Calculated properties

Compound; Symmetry; System; Method; Remark; Result
Ba4TeSI2; Imma; -; DFT-r2SCAN; -; volume 40.4 Å³ per atom
Mg8Pd2Ag4SnSi; C2/m; -; mTASK; -; density of states within about 0.4 eV of the Fermi level 0.237 states/eV per atom
Sr3Ca3Sn10 intermetallic; C2; -; DFT-PBEsol; -; density of states within about 0.4 eV of the Fermi level 0.398 states/eV per atom
Pt10NiPd intermetallic; P2/m; -; DFT-r2SCAN; -; "spin polarisation near the Fermi level -5.39 %; largest spin moment on one atom 1.162 μB"
Fe3Se; Cmcm; -; DFT-PBEsol; -; volume 12.1 Å³ per atom
AlBiO3 (aluminum bismuth oxide); C2/m; -2% isotropic strain within the (001) plane; DFT-r2SCAN; -; "onset of strong absorption (10 per μm) 3.684 eV; reflectance at 589 nm 16.96 %; refractive index at 589 nm 2.400; extinction coefficient at 589 nm 0.000; refractive index at 193 nm 2.000; extinction coefficient at 193 nm 1.275"
BeCu3S4 (beryllium copper sulfide); P-43m; -; DFT-r2SCAN; -; volume 16.5 Å³ per atom
Ti2CuAl2 intermetallic; I4mm; +2% isotropic strain within the (001) plane; EAM (force field); -; "energy relative to the unstrained cell 2.512 meV/atom; mean in-plane stress, positive in tension 1.121 GPa"
In3GaTeS3; Pm; +1% biaxial strain in the (001) plane; DFT-r2SCAN; -; "lattice constant a 4.931 Å; lattice constant b 4.042 Å; lattice constant c 10.65 Å; density 4.989 g/cm³; mean distance to the nearest neighbour 2.515 Å; shortest distance from Ga to its first shell of neighbours 2.326 Å"
TiMoTaC3 (titanium molybdenum tantalum carbide); C2/c; -; MS-PBEl; -; "reflectance at 589 nm 41.73 %; refractive index at 589 nm 2.623; extinction coefficient at 589 nm 2.209; refractive index at 193 nm 2.026; extinction coefficient at 193 nm 2.378"
CaHfN2 (calcium hafnium nitride); I41/amd; -; DFT-PBEsol; -; formation energy -1.59 eV per atom
C12H12S4; P21/c; at 0.5 GPa; rVV10; without LO-TO splitting; highest zone-center phonon 3029 cm⁻¹